compound; theory; remark; adsorption energy at the step foot, relative to the free atom (negative = bound) [eV]
a single Ta adatom at a B step (with a triangular microfacet) of Ir(111); r2SCAN+rVV10; "this method missed its lab check on metal adatoms; the program warned about an electronic state"; -9.479
single In adatom at a close-packed step on vicinal Au(100); RPBE; the same calculation in r2SCAN+rVV10 missed its lab check on metal adatoms; -2.644
single Bi adatom at a close-packed step on vicinal Rh(100); RPBE; the same calculation in r2SCAN+rVV10 missed its lab check on metal adatoms; -4.370
single Nb adatom at a close-packed step on vicinal Mo(110); PBEsol; the same calculation in r2SCAN+rVV10 missed its lab check on metal adatoms; -7.681
single Cu adatom at a close-packed step on vicinal Pt(100); PBEsol; the same calculation in r2SCAN+rVV10 missed its lab check on metal adatoms; -4.348
single W adatom at a triangular-microfacet step edge (B step) on the (111) face of Pd; PBEsol; "the same calculation in r2SCAN+rVV10 missed its lab check on metal adatoms; the adatom is metastable, as it's lower once it enters or rearranges the surface; the program warned about an electronic state"; -7.972
single Ir adatom at a close-packed step on vicinal Al(100); r2SCAN+rVV10; "this method missed its lab check on metal adatoms; the adatom is metastable, as it's lower once it enters or rearranges the surface"; -8.276
a single Zr adatom at a B step (with a triangular microfacet) of Ru(0001); RPBE; the same calculation in r2SCAN+rVV10 missed its lab check on metal adatoms; -6.975